Relaxed structures from a DFT study of Pt on Si's site next to Se on Si's site in Si (Fd-3m)

They can include metastable forms and reference structures, such as a clean host or a free molecule. Learned potentials proposed many of the starting structures, and made any amorphous part.

A periodic cell (PtSeSi214, net moment 2 μB), relaxed in HSE06:
216
Lattice="16.3327 0 0 0 0 16.3327 0 -16.3327 0" pbc="T T T"
Si 0.786 -4.789 0.574
Si 14.267 -1.937 0.575
Si 11.582 -15.667 0.681
Si 0.69 -15.62 0.67
Si 6.138 -15.647 0.679
Si 3.409 -12.918 0.679
Si 8.855 -12.931 0.68
Si 14.29 -12.922 0.679
Si 0.673 -10.2 0.688
Si 6.125 -10.2 0.68
Si 11.57 -10.203 0.683
Si 3.389 -7.474 0.681
Si 8.853 -7.486 0.683
Si 14.254 -7.469 0.726
Si 6.134 -4.766 0.679
Si 11.586 -4.801 0.726
Si 8.856 -2.05 0.688
Si 3.435 -2.032 0.67
Se 15.782 -3.273 1.911
Si 4.781 -14.274 2.033
Si 10.216 -14.299 2.044
Si 15.654 -14.279 2.039
Si 2.042 -11.562 2.04
Si 7.487 -11.568 2.041
Si 12.93 -11.564 2.044
Si 10.202 -8.854 2.049
Si 4.757 -8.84 2.043
Si 15.646 -8.836 2.047
Si 7.491 -6.126 2.044
Si 4.777 -3.402 2.039
Si 10.22 -3.409 2.047
Si 7.493 -0.681 2.04
Si 2.097 -0.626 2.004
Si 2.023 -6.126 2.079
Si 12.945 -6.11 2.142
Si 12.929 -0.699 2.079
Si 8.851 -15.655 3.405
Si 3.432 -15.624 3.406
Si 14.295 -15.642 3.398
Si 0.682 -12.922 3.403
Si 6.132 -12.924 3.404
Si 11.57 -12.93 3.402
Si 3.401 -10.205 3.405
Si 8.842 -10.213 3.403
Si 14.286 -10.202 3.407
Si 0.634 -7.469 3.439
Si 6.125 -7.486 3.402
Si 11.557 -7.498 3.408
Si 3.414 -4.761 3.398
Si 8.854 -4.77 3.407
Pt 14.339 -4.717 3.354
Si 11.586 -2.089 3.439
Si 6.133 -2.041 3.403
Si 0.786 -1.937 3.426
Si 15.551 -6.111 4.748
Si 12.946 -3.504 4.748
Si 2.039 -14.29 4.76
Si 7.486 -14.294 4.76
Si 12.926 -14.292 4.767
Si 4.762 -11.57 4.76
Si 10.204 -11.574 4.765
Si 15.649 -11.564 4.763
Si 7.482 -8.852 4.765
Si 12.919 -8.851 4.774
Si 2.035 -8.841 4.757
Si 4.764 -6.129 4.767
Si 10.205 -6.137 4.775
Si 2.024 -3.441 4.764
Si 7.491 -3.407 4.763
Si 4.766 -0.684 4.76
Si 10.214 -0.688 4.757
Si 15.614 -0.699 4.764
Si 0.679 -15.667 6.111
Si 6.126 -15.655 6.123
Si 11.569 -15.661 6.124
Si 3.401 -12.93 6.123
Si 8.845 -12.935 6.125
Si 14.291 -12.93 6.123
Si 0.678 -10.203 6.123
Si 6.12 -10.211 6.125
Si 11.565 -10.216 6.128
Si 3.395 -7.487 6.124
Si 8.839 -7.491 6.128
Si 14.285 -7.498 6.136
Si 0.634 -4.801 6.107
Si 6.125 -4.765 6.123
Si 11.557 -4.77 6.136
Si 14.254 -2.089 6.107
Si 3.389 -2.043 6.111
Si 8.853 -2.045 6.123
Si 4.764 -14.291 7.48
Si 10.209 -14.296 7.484
Si 15.65 -14.298 7.477
Si 2.039 -11.566 7.48
Si 7.485 -11.571 7.485
Si 12.928 -11.574 7.489
Si 10.205 -8.851 7.489
Si 15.644 -8.854 7.491
Si 4.76 -8.846 7.484
Si 2.035 -6.12 7.479
Si 7.481 -6.128 7.489
Si 12.919 -6.137 7.488
Si 4.757 -3.406 7.477
Si 10.202 -3.411 7.491
Si 15.646 -3.409 7.473
Si 2.036 -0.686 7.482
Si 7.49 -0.683 7.48
Si 12.936 -0.688 7.479
Si 3.403 -15.653 8.838
Si 8.849 -15.656 8.845
Si 14.288 -15.655 8.842
Si 0.68 -12.931 8.838
Si 6.124 -12.931 8.845
Si 11.568 -12.935 8.848
Si 3.4 -10.207 8.844
Si 8.845 -10.211 8.848
Si 0.678 -7.486 8.84
Si 6.12 -7.488 8.848
Si 3.401 -4.767 8.842
Si 14.286 -4.77 8.839
Si 0.673 -2.05 8.838
Si 6.125 -2.043 8.838
Si 11.57 -2.045 8.84
Si 14.29 -10.214 8.851
Si 11.565 -7.491 8.854
Si 8.842 -4.766 8.851
Si 2.044 -14.287 10.198
Si 7.489 -14.291 10.204
Si 12.933 -14.294 10.207
Si 4.764 -11.567 10.204
Si 10.209 -11.571 10.208
Si 15.653 -11.569 10.206
Si 12.928 -8.852 10.212
Si 2.039 -8.843 10.203
Si 7.485 -8.847 10.208
Si 4.762 -6.123 10.207
Si 10.204 -6.128 10.212
Si 15.649 -6.126 10.202
Si 2.042 -3.402 10.2
Si 7.487 -3.403 10.206
Si 12.93 -3.407 10.202
Si 4.768 -0.679 10.198
Si 10.213 -0.683 10.203
Si 15.653 -0.681 10.2
Si 6.129 -15.652 11.564
Si 11.57 -15.655 11.567
Si 0.682 -15.647 11.556
Si 3.403 -12.927 11.564
Si 8.848 -12.931 11.569
Si 14.289 -12.924 11.561
Si 0.68 -10.2 11.568
Si 6.124 -10.207 11.569
Si 11.568 -10.211 11.573
Si 3.401 -7.486 11.567
Si 8.845 -7.488 11.573
Si 14.291 -7.486 11.568
Si 0.682 -4.766 11.56
Si 6.132 -4.766 11.561
Si 11.57 -4.765 11.568
Si 3.409 -2.041 11.555
Si 8.855 -2.043 11.568
Si 14.29 -2.041 11.56
Si 4.77 -14.286 12.923
Si 10.213 -14.291 12.929
Si 15.66 -14.274 12.912
Si 2.044 -11.561 12.925
Si 7.489 -11.567 12.929
Si 12.933 -11.57 12.931
Si 4.764 -8.843 12.929
Si 10.21 -8.846 12.933
Si 15.65 -8.84 12.936
Si 2.039 -6.122 12.927
Si 7.486 -6.123 12.931
Si 12.926 -6.129 12.929
Si 4.781 -3.396 12.912
Si 10.216 -3.406 12.936
Si 15.654 -3.402 12.916
Si 2.055 -0.668 12.91
Si 7.495 -0.678 12.925
Si 12.933 -0.684 12.927
Si 8.855 -15.653 14.29
Si 3.41 -15.646 14.283
Si 14.287 -15.624 14.262
Si 0.682 -12.918 14.285
Si 6.129 -12.927 14.29
Si 11.57 -12.93 14.292
Si 3.403 -10.201 14.29
Si 8.849 -10.207 14.293
Si 14.288 -10.205 14.292
Si 0.679 -7.474 14.304
Si 6.126 -7.486 14.293
Si 11.569 -7.487 14.298
Si 3.432 -4.769 14.261
Si 8.851 -4.767 14.293
Si 14.294 -4.761 14.279
Si 0.691 -2.032 14.258
Si 6.138 -2.041 14.285
Si 11.582 -2.043 14.304
Si 2.055 -14.272 15.638
Si 7.495 -14.287 15.649
Si 4.768 -11.561 15.649
Si 2.097 -3.367 15.596
Si 4.783 -0.668 15.638
Si 15.689 -0.626 15.596
Si 12.933 -14.29 15.654
Si 10.213 -11.566 15.654
Si 15.653 -11.562 15.651
Si 2.036 -8.845 15.657
Si 7.49 -8.843 15.654
Si 12.936 -8.842 15.658
Si 4.766 -6.122 15.654
Si 10.214 -6.12 15.658
Si 15.614 -6.126 15.669
Si 7.494 -3.402 15.651
Si 12.929 -3.441 15.669
Si 10.211 -0.686 15.657
